Simulation summary

Ta on the Hf site (4-fold site) in Ti6Hf2C5 [Cm, monoclinic] (substituted fraction x = 1/4) was studied in DFT (r2SCAN), where its substitution energy E_sub equals -0.02 eV.
Within DFT (PBEsol), Sb substituting for Si (site 1 of 5) in CoNi4Si10 [C2/m] (1 in 30) is found to have a density of states within about 0.4 eV of the Fermi energy of 0.259 states/eV per atom.
The (110) surface of SrScAgSSe2 [Cmcm] (7.7 Å film) was studied in DFT (PBEsol), where its electron affinity equals 3.33 eV.
A neutral vacancy on the Se sublattice in Ag2SbTe2Se [Cm, monoclinic] (relative to the pure elements, supercell of 36 atoms) was studied in hybrid DFT (HSE06) (remark: doubtful: it includes the strain energy of another functional's geometry), where its formation energy E_f equals 0.33 eV.
Within DFT-LDA, the (110) surface of NbAu4Ag [P4/mmm] (8.1 Å film) is found to have a work function φ of 5.02 eV.
Ir3CoFe2Ti6 [I4mm, tetragonal] was studied in PET-OMat-S (machine-learned potential), where its G_Hill equals 46.27 GPa, its Hill Young's modulus EH equals 127.8 GPa, its highest Γ-point phonon frequency of the simulation cell equals 284.6 cm⁻¹, its formation energy referenced to the P4/mmm phases of Ti3FeIr2 and Ti3FeCo2 equals -2.663 meV atom⁻¹, its Hill-averaged Poisson ratio equals 0.381 and its polycrystalline P-wave velocity equals 4.876 km s⁻¹.
Within DFT (PBEsol), Al6Rh4CoPt [Amm2, orthorhombic] is found to have an average volume per atom of 13.1 A^3/atom.
the CuLaSrTe3 (010) surface [P2_1/m, monoclinic] (film thickness 8.7 Å) was studied in WC, where its electron affinity equals 3.19 eV.
C on the P site in Y6SbP2Se3 [P-1, triclinic] (substituted fraction x = 1/6) was studied in DFT (r2SCAN), where its unit cell dimension a equals 4.073 Å, its b-axis lattice constant equals 8.256 Å, its lattice parameter c equals 9.170 Å, its average of the 6 shortest interatomic distances from the doping site equals 2.565 Å and its change in cell volume per atom equals -1.159 %.
CuPbSrO2F2 [Cmcm, orthorhombic] was studied in DFT (r2SCAN), where its density of states within about 0.4 eV of the Fermi energy equals 0.155 states/eV per atom and its formation energy referenced to the I4/mmm phases of Sr2CuO2F2 and Pb2CuO2F2 equals -6.200 meV atom⁻¹.
Within DFT (PBEsol), a neutral N interstitial in La2Zn4InGa3 [P-4m2] (30-atom cell, from the pure elements) is found to have a formation energy E_f of 0.27 eV.
Within SevenNet-l3i5 (machine-learned potential), a neutral C vacancy (next to 2 Ta and 4 Zr) in ZrTa2C3 [I4/mmm] (30-atom cell, from the pure elements) is found to have a formation energy E_f of 0.78 eV.